Compound  Space group  System  Method  Remark  Surface energy per unit area [J m⁻²]
tetragonal Al3As2P  I-4m2, no. 119  (1 0 0) surface plane, 8.0 Å film  DFT-PBE  -  0.8
monoclinic AgAl3Cu2  C2, no. 5  (1 0 0) surface plane, 9.1 Å film  optB88-vdW  doubtful: it includes the strain energy of another functional's geometry  0.7
PtSn4  Ccce  (001) surface, 6.4 Å film  DFT-PBE  doubtful: it includes the strain energy of another functional's geometry  0.6
Nb3VN4  P-6m2  (11-20) surface, 7.3 Å film  DFT-PBE  doubtful: it includes the strain energy of another functional's geometry  2.6
orthorhombic O4SiSn  Pmn21, no. 31  (1 0 0) surface plane, 8.9 Å film  TPSS  doubtful: it includes the strain energy of another functional's geometry  1.2
B2 AuZn  Pm-3m, no. 221  (1 1 0) surface plane, 11.2 Å film  MACE-MPA-0 (machine-learned potential)  -  0.6
GeSi2N4  P21/m  (010) surface, 6.0 Å film  PET-MAD-S 1.6 (machine-learned potential)  -  2.6
tetragonal AsCuMn  P4/nmm, no. 129  (1 0 0) surface plane, 7.1 Å film  MACE-MPA-0 (machine-learned potential)  not the ground state  0.8